Calculated properties

formula, space group, method, remark, energy of mixing from Bi2O2Se and Sc2O2Se in the I4/mmm structure [meV/atom]
ScBiO2Se, "Cmcm, No. 63", DFT-PBEsol, doubtful: the cell and its end members may not have kept one structure, 39.38